We ran PBEsol on CoFe (#74) (biaxially strained by +1.6% in the (001) plane, cell otherwise fixed) and found that its total magnetic moment per atom is 2.19 μ_B/atom. Experimentally, unstrained CoFe (phase not stated) has a saturation moment per atom of 2.4 μB (293 K).

When hafnium zirconate (HfZrO4) (#115) is calculated with LDA, the calculated minimum direct band gap is 4.236 eV.

When Sc2In2AlN5 (R3m) is calculated with MACE-MPA-0 (machine-learned potential), the bulk modulus K is 187 GPa.

We ran PBE on Fe3CoB4 (#6) (-3% strain applied along the [010] axis) and found that its cell volume per atom is 7.8 Å3/atom.

When a 2D sheet of molybdenum(IV) oxide (MoO2) is calculated with optB88-vdW, the VBM depth below vacuum is 7.06 eV.

When ScInGa2O6 (#146) (+2.4% isotropic strain within the (0001) plane) is calculated with PBE, the strain along the (0001) plane normal is -1.982 %.

We ran r2SCAN on K2Co3PdO6 (#12) and found that its max. atomic spin moment m_s is 2.580 μB.

We ran PBE on MgHgS2 (#160) and found that its electron effective mass is 0.13 m₀.

We ran PBE on Mo4Cr4CN7 (P3m1) (+0.8% biaxial strain in the (0001) plane) (remark: doubtful) and found that its cell volume per atom is 9.2 Å3/atom.

We ran HSE06 on a 2D sheet of GeSnS2Se2 (in-plane ε_xx = ε_yy = -2.4%) and found that its calculated VBM–CBM gap is 0.87 eV.

We ran r²SCAN+D3(BJ) on γ-germanium(IV) nitride (remark: doubtful: it includes the strain energy of another functional's geometry) and found that its energy per atom referenced to the P63/m structure is 52.06 meV per atom.

When Ni6Si2Ge (#174) (under 15 GPa) is calculated with r2SCAN, the cell volume per atom is 10.3 Å3/atom.